DFT results

v2-sregTM gives the (11-20) surface of NiAs-type TiSe (P63/mmc) (8.4 Å film) a density of states within about 0.2 eV of the Fermi level of 0.848 states/eV per atom.

r2SCAN+SOC predicts that the (100) surface plane of SrAu5Zn (I-4m2, no. 119) (t_film = 10.7 Å) (remark: doubtful) has a density of states within about 0.2 eV of the Fermi level of 0.306 states/eV per atom.

HSE06 hybrid DFT gives the (110) surface plane of Zr4CoPd (P4/mcc, no. 124) (t_film = 9.1 Å) a density of states within about 0.2 eV of the Fermi level of 0.729 states/eV per atom.

r2SCAN meta-GGA gives the (110) surface plane of Co5InAl4 (P4/mmm, no. 123) (t_film = 4.0 Å) a density of states within about 0.2 eV of the Fermi level of 0.710 states/eV per atom, a spin polarisation near the Fermi level of -36.64 % and a largest spin moment on one atom of 1.684 μB.

DFT (PBEsol) gives a (110) film of Ba3Ag5 (about 9 Å thick) a density of states within about 0.2 eV of the Fermi level of 0.574 states/eV per atom.

DFT (PBEsol) gives the (10-10) surface plane of AuCu2Sn3 (P-3m1, no. 164) (t_film = 7.3 Å) a density of states within about 0.2 eV of the Fermi level of 0.553 states/eV per atom.

r2SCAN meta-GGA predicts that the (101) surface plane of Ni2AuIn2 (P4/mbm, no. 127) (t_film = 12.0 Å) has a density of states within about 0.2 eV of the Fermi level of 0.566 states/eV per atom.

HSEsol gives the (110) surface of La5Ag3 (P4/mmm) (8.0 Å film) a density of states within about 0.2 eV of the Fermi level of 0.764 states/eV per atom.

DFT (PBEsol) gives LuCuCoP2 (I-4m2, no. 119) a density of states within about 0.2 eV of the Fermi level of 0.298 states/eV per atom, a shear modulus (Hill average) of 80.46 GPa, a Young's modulus (Hill average) of 206.9 GPa, an elastic constant C11 of 262.1 GPa, an elastic constant C12 of 82.47 GPa and an elastic constant C13 of 125.3 GPa.

r2SCAN meta-GGA predicts that the (100) surface of CsCuCoS2 (I-4m2) (7.7 Å film) has a density of states within about 0.2 eV of the Fermi level of 0.297 states/eV per atom and a largest spin moment on one atom of 2.261 μB.

DFT (PBEsol) gives NbPt3Al2 (P4/mmm, no. 123) a density of states within about 0.2 eV of the Fermi level of 0.491 states/eV per atom, a shear modulus (Hill average) of 80.06 GPa, a Young's modulus (Hill average) of 214.4 GPa, an elastic constant C11 of 339.0 GPa, an elastic constant C12 of 122.9 GPa and an elastic constant C13 of 194.8 GPa.

r2SCAN+D3(BJ)-ATM predicts that Ti2Nb5Mo (I4/mmm, no. 139) has a density of states within about 0.2 eV of the Fermi level of 1.455 states/eV per atom.

optPBE-vdW gives a (001) film of ScPdGa (about 8 Å thick, with Si for the outermost Ga) a density of states within about 0.2 eV of the Fermi level of 0.587 states/eV per atom.

r2SCAN meta-GGA gives the (010) surface plane of Sr2CaGa2Ge2 (Immm, no. 71) (t_film = 11.6 Å) a density of states within about 0.2 eV of the Fermi level of 0.329 states/eV per atom.

OFR2 gives Au8Sn (I4/mmm, no. 139) a density of states within about 0.2 eV of the Fermi level of 0.307 states/eV per atom.

HSE06+D3(BJ) predicts that a nanosheet of HfTi2VSe8 (P2/m, no. 10) (thickness 1 layer) has a density of states within about 0.2 eV of the Fermi level of 0.123 states/eV per atom, a spin polarisation near the Fermi level of 41.88 % and a largest spin moment on one atom of 1.464 μB.